Computed values

Calculations on the reaction CuCl(TMEDA)* + H* (on O) → Cu vacancy holding 1 H + CuCl(TMEDA)(g) (TMEDA = tetramethylethylenediamine) at a top Cu atom (originally bonded to 1 O) on (111)-oriented Cu2O with a clean surface (1.24 nm² cell) with RPBE//r²SCAN+rVV10 (remark: not checked against measurements; another spin state is close in energy; its electronic state is in doubt) yield a desorption energy of the etch product of 1.06 eV.
Calculations on V on Si's site in beta-Si3N4 (P63/m) (charge +1, no free-carrier scattering, averaged over directions) with HSE06 (partly with r²SCAN force constants) + T-matrix and Boltzmann transport (remark: the same calculation in r2SCAN missed its lab check on dopants that give free carriers; the defect's scattering is probably a little low; this method makes the pure crystal's conductivity far too high; a defect's relative effect may be much too large) yield a threshold defect concentration (lowering the lattice thermal conductivity at 300 K by 10%) of 1.3e+19 cm⁻³ and a threshold defect concentration (lowering the lattice thermal conductivity at 300 K by 50%) of 1.9e+20 cm⁻³.